compound & symmetry & system & functional & shortest Ar-Rh distance [Å] & shortest Ar-Si distance [Å] & distance of Ar from the nearest ideal Rh site (a vacated one) [Å] & distance of Ar from the nearest vacated Si site [Å] \\
\hline
rhodium silicide & Pnma & one Ar atom captured by the Rh monovacancy, Ar coordinated by 3 Rh and 5 Si, host Si displaced from the lattice sites & r²SCAN & 2.47 & 2.69 & 1.16 & 1.3 \\